At the HSE level, the neutral F_i defect in trigonal Ce1 O6 Ti2 (No. 162) (27 atoms/cell) shows a calculated largest spacing between adjacent energy levels near the Fermi level of 2.549 eV, a calculated occupied-unoccupied gap of 2.549 eV, a total spin magnetic moment of the cell of 1 Bohr magnetons and a maximum site-projected spin moment of 0.513 Bohr magnetons. Measurements on undoped Ce1 O6 Ti2 (C2/m) find a band gap of 2.7 eV.
At the MS1 level, a neutral B-on-P antisite (site 1 of 6) in AlB7P6As2 (P3m1) (48-atom cell) shows a density of electronic states g(E) within roughly 0.4 eV on either side of the Fermi level of 0.071 states/eV per atom.